First-principles data

MgZnO₂ (P3m1, trigonal), neutral zinc-site vacancy (VZn) (site 2 of 2), 32-atom cell by DFT-PBEsol -> mean radial shift ⟨Δr⟩ of the defect's first neighbours (negative if inward) 0.174 Å, maximum change in position of a host atom 0.228 Å
HfNb₃Al₂C₂ (P3m1, trigonal), neutral niobium-on-hafnium antisite (NbHf), 32-atom cell by DFT-r2SCAN -> mean radial shift ⟨Δr⟩ of the defect's first neighbours (negative if inward) -0.016 Å, maximum change in position of a host atom 0.059 Å